DFT results

rhombohedral Sr₆C₃₂F₇ in R3
functional: DFT (r2SCAN)
net magnetic moment: 0.00 μB/atom

tetragonal Ta₂₈HgTe₄Se₄ in P4̄2m
functional: r2SCAN+rVV10
net magnetic moment: 0.00 μB/atom

NaSr3SiS3 in P-1, neutral S vacancy, S-rich
functional: DFT (r2SCAN)
formation energy: 4.81 eV

TaHg2Ga in P4/mmm, (101) surface
functional: DFT (r2SCAN)
surface energy: 0.53 J/m2

trigonal LaTiTaO₆ in P312
functional: DFT (r2SCAN)
calculated least direct gap: 4.05 eV

tetragonal AgZnSiO₂(BO₃) in I4̄
functional: DFT (PBEsol)
formation energy: -1.89 eV/atom

cubic KBa₃GeSe₃ in I4̄3m
functional: hybrid DFT (HSE06)
calculated least direct gap: 1.79 eV
calculated band gap with spin-orbit coupling: 1.67 eV

Ca3SnSe4 in P2/c
functional: DFT (r2SCAN)
net magnetic moment: 0.00 μB/atom

monoclinic Li₂SrCa₃Mg₄Al₂N₈ in C2/m
functional: DFT (r2SCAN)
calculated least direct gap: 2.33 eV

Zr2ZnGa5 in I-4m2
functional: DFT (r2SCAN)
density: 7.29 g/cm³
energy above competing phases: 18 meV/atom
cohesive energy: 3.89 eV/atom
states at Fermi level: 0.21 per eV per atom

hexagonal platinum monogermanide (PtGe) in P6₃/mmc
functional: revTPSS
density: 13.17 g/cm³
states at Fermi level: 0.43 per eV per atom

Li2CoNiAl4 in P4/mmm
functional: DFT (PBEsol)
formation energy: -0.37 eV/atom

rhombohedral SrLaScGeO₆ in R3
functional: DFT (r2SCAN)
density: 6.02 g/cm³
energy above competing phases: 15 meV/atom
cohesive energy: 6.25 eV/atom

MnIn23As8Se23Br in Cm
functional: r2SCAN+rVV10
remark: the magnetic order is undecided
largest atomic moment: 4.30 μB
magnetisation: 0.04 T
lead of parallel spins over the best other order: 0.0 meV per magnetic atom

hexagonal Zr₆IrGa₂ in P6̄2m
functional: DFT (r2SCAN)
net magnetic moment: 0.00 μB/atom

Mn3ScN4 in Pm-3m
functional: DFT (r2SCAN)
net magnetic moment: 0.49 μB/atom

monoclinic Ba₂(O₂)₃ in C2/m
functional: DFT (r2SCAN)
shear modulus: 17 GPa
Young's modulus: 47 GPa

cubic TaRePtZn in F4̄3m
functional: DFT (r2SCAN)
net magnetic moment: 0.00 μB/atom

Bh CoPt in P6̄m2
functional: DFT (r2SCAN)
density: 15.78 g/cm³
cohesive energy: 5.25 eV/atom
states at Fermi level: 0.852 per eV per atom
measured: CoPt (P4/mmm): density = 15.5 g/cm³

tetragonal Cu₂BeGeS₄ in I4̄
functional: DFT (r2SCAN)
density: 4.08 g/cm³
energy above competing phases: -1 meV/atom
cohesive energy: 4.03 eV/atom

cubic Co₈ZnAl₇ in Pm3̄m
functional: DFT (r2SCAN)
bulk modulus: 167 GPa

hexagonal Pt₂PbTe in P6̄m2
functional: DFT (r2SCAN)
remark: with spin-orbit coupling
energy above competing phases: 88 meV/atom

orthorhombic Pd₃GeSb₂ in Pnma
functional: DFT (r2SCAN)
formation energy: -0.38 eV/atom

hexagonal ThMn₂ in P6/mmm
functional: r2SCAN+rVV10
net magnetic moment: 2.39 μB/atom

orthorhombic KInH₄ in Pnma, neutral missing indium atom (V_{In}), In-rich
functional: DFT (r2SCAN)
formation energy: 1.29 eV

trigonal BiGaS₃ in P3̄m1
functional: r2SCAN+rVV10
volume: 24.3 Å³/atom

(0001) hexagonal Ga₂Nb₃O₈ surface in P6₃mc
functional: DFT (r2SCAN)
remark: on the first side of (0001), next to Ga and O
barrier to splitting gaseous H2 in r2SCAN: 0.32 eV
transition-state energy for splitting H2 in r2SCAN: 0.32 eV
energy of H2's fragments side by side in r2SCAN: -1.12 eV

CuAlTe2 in I-42d
functional: an optimally tuned hybrid (PBE-based, with a spin-orbit correction)
calculated excess of the least direct gap over the band gap, by the optimally tuned hybrid: 0.00 eV

(101̄0) hexagonal Ca₃LaN₃ surface in P6₃/mmc
functional: DFT (r2SCAN)
ionization energy: 2.19 eV

monoclinic Al₅H₆C₃(PO₄)₅ in P2₁
functional: hybrid DFT (HSE06)
calculated band gap: 6.51 eV

(0 1 0) orthorhombic ScNi₃Cu₂ surface in Cmmm, no spin
functional: DFT (r2SCAN)
surface energy: 1.97 J/m2

tetragonal BaIn₂GeN₄ in I4̄2m
functional: r2SCAN+rVV10
bulk modulus: 118 GPa